Computed values

With DFT-r2SCAN, we obtain for Se on Si's site next to interstitial O in diamond cubic Si [Fd-3m] (charge 0) (remark: such values missed their lab check; one k-point can split like atoms by about 0.3 eV; the frozen core may make Si's shifts 10 to 20% too large) a Si 2p E$_{B}$(defective) − E$_{B}$(pristine) in the initial-state picture for an atom 1.5 Å from the defect centre of 1.14 eV, a mean initial-state Si 2p binding energy shift of 3 atoms at 3.0 Å from the defect centre, relative to the pristine crystal of 0.40 eV, a mean initial-state Si 2p binding energy shift of 2 atoms at 3.3 Å from the defect centre, relative to the pristine crystal of 0.05 eV, an initial-state Si 2p core-level binding energy shift relative to the pristine crystal, averaged over 2 atoms at 3.6 Å from the defect center (lower value of 2 inequivalent site types at that distance) of 0.10 eV, an initial-state chemical shift of the silicon 2p binding energy, referenced to the perfect lattice, for the atom with the higher value of 2 distinct kinds lying 3.6 Å from the centre of the defect of 0.51 eV and a mean initial-state Si 2p binding energy shift of 2 atoms at 3.8 Å from the defect centre, relative to the pristine crystal of -0.14 eV.
Calculations on N on C's site next to interstitial N in 4H-SiC [P63mc] (4H polytype, charge 0, on the C site with 4 Si at 1.88 to 1.90 Å) with DFT-r2SCAN (remark: such values missed their lab check; the frozen core may make Si's shifts 10 to 20% too large) yield a Si 2p E$_{B}$(defective) − E$_{B}$(pristine) in the initial-state picture for an atom 2.0 Å from the defect centre of -0.20 eV, a mean initial-state Si 2p binding energy shift of 3 atoms at 2.1 Å from the defect centre, relative to the pristine crystal of -0.07 eV and a Si 2p E$_{B}$(defective) − E$_{B}$(pristine) in the initial-state picture for an atom 3.7 Å from the defect centre of -0.01 eV.
Calculations on Nb substituting for Si (NbSi) in beta-Si$_{3}$N$_{4}$ (charge state +1) with DFT-r2SCAN (remark: such values missed their lab check; the frozen core may make Si's shifts 10 to 20% too large) yield an initial-state Si 2p core-level binding energy shift relative to the pristine crystal, averaged over 2 atoms at 3.0 Å from the defect center (lower value of 2 inequivalent site types at that distance) of 0.49 eV, an initial-state chemical shift of the silicon 2p binding energy, referenced to the perfect lattice, for the atom with the higher value of 2 distinct kinds lying 3.0 Å from the centre of the defect of 0.63 eV, a mean initial-state Si 2p binding energy shift of 2 atoms at 3.1 Å from the defect centre, relative to the pristine crystal of 0.59 eV, a silicon 2p initial-state core-level shift (CLS) in binding energy with respect to the pristine crystal, for the one atom with the lower value among 2 inequivalent types 3.2 Å from the center of the defect of 0.46 eV and an initial-state ΔE$_{B}$(Si 2p) w.r.t. perfect crystal (avg. of 2 atoms at r = 3.2 Å from defect center, higher-valued of 2 site types at this r) of 0.59 eV.
Calculations on O on N's site next to a vacancy of N in Si2N2O [Cmc21] (charge 0) with DFT-r2SCAN (remark: such values missed their lab check; the frozen core may make Si's shifts 10 to 20% too large) yield a Si 2p E$_{B}$(defective) − E$_{B}$(pristine) in the initial-state picture for an atom 1.3 Å from the defect centre of -0.35 eV, a Si 2p E$_{B}$(defective) − E$_{B}$(pristine) in the initial-state picture for an atom 1.9 Å from the defect centre of -0.16 eV, a Si 2p E$_{B}$(defective) − E$_{B}$(pristine) in the initial-state picture for an atom 2.4 Å from the defect centre of 0.14 eV, a Si 2p E$_{B}$(defective) − E$_{B}$(pristine) in the initial-state picture for an atom 3.0 Å from the defect centre of 0.20 eV, a Si 2p E$_{B}$(defective) − E$_{B}$(pristine) in the initial-state picture for an atom 3.4 Å from the defect centre of -0.66 eV and a Si 2p E$_{B}$(defective) − E$_{B}$(pristine) in the initial-state picture for an atom 3.5 Å from the defect centre of -0.19 eV.
With DFT-r2SCAN, we obtain for F at an interstitial site paired with O at an interstitial site ($\mathrm{F_{i}}$–$\mathrm{O_{i}}$) in zinc-blende SiGe (ordered alloy, q = -1) (remark: such values missed their lab check; one k-point can split like atoms by about 0.3 eV; the frozen core may make Si's shifts 10 to 20% too large) a Si 2p E$_{B}$(defective) − E$_{B}$(pristine) in the initial-state picture for an atom 1.2 Å from the defect centre of -0.05 eV, a Si 2p E$_{B}$(defective) − E$_{B}$(pristine) in the initial-state picture for an atom 2.8 Å from the defect centre of -0.24 eV, a Si 2p E$_{B}$(defective) − E$_{B}$(pristine) in the initial-state picture for an atom 3.5 Å from the defect centre of -0.36 eV, a silicon 2p initial-state core-level shift (CLS) in binding energy with respect to the pristine crystal, for the one atom with the lower value among 2 inequivalent types 3.6 Å from the center of the defect of -0.37 eV, an initial-state ΔE$_{B}$(Si 2p) w.r.t. perfect crystal (avg. of 2 atoms at r = 3.6 Å from defect center, higher-valued of 2 site types at this r) of -0.29 eV and a Si 2p E$_{B}$(defective) − E$_{B}$(pristine) in the initial-state picture for an atom 4.4 Å from the defect centre of -0.27 eV.
With DFT-r2SCAN, we obtain for Si on the Hf site (SiHf) in zircon-type HfSiO$_{4}$ (charge state 0) (remark: such values missed their lab check; the frozen core may make Si's shifts 10 to 20% too large) a Si 2p E$_{B}$(defective) − E$_{B}$(pristine) in the initial-state picture for an atom 0.0 Å from the defect centre of 2.86 eV, a Si 2p E$_{B}$(defective) − E$_{B}$(pristine) in the initial-state picture for an atom 2.6 Å from the defect centre of 0.45 eV, a mean initial-state Si 2p binding energy shift of 2 atoms at 3.2 Å from the defect centre, relative to the pristine crystal of 0.34 eV, a Si 2p E$_{B}$(defective) − E$_{B}$(pristine) in the initial-state picture for an atom 3.5 Å from the defect centre of 0.53 eV and a Si 2p E$_{B}$(defective) − E$_{B}$(pristine) in the initial-state picture for an atom 3.6 Å from the defect centre of -0.64 eV.
With DFT-r2SCAN, we obtain for Hf substituting for Si paired with an O vacancy defect (HfSi–VO) in quartz (SiO$_{2}$) [P3$_{2}$21] (charge state 0) (remark: such values missed their lab check; the frozen core may make Si's shifts 10 to 20% too large) a Si 2p E$_{B}$(defective) − E$_{B}$(pristine) in the initial-state picture for an atom 2.1 Å from the defect centre of -0.96 eV, a Si 2p E$_{B}$(defective) − E$_{B}$(pristine) in the initial-state picture for an atom 3.4 Å from the defect centre of -0.18 eV, a Si 2p E$_{B}$(defective) − E$_{B}$(pristine) in the initial-state picture for an atom 3.7 Å from the defect centre of -0.15 eV, a Si 2p E$_{B}$(defective) − E$_{B}$(pristine) in the initial-state picture for an atom 3.8 Å from the defect centre of -0.13 eV and a Si 2p E$_{B}$(defective) − E$_{B}$(pristine) in the initial-state picture for an atom 4.5 Å from the defect centre of -0.18 eV.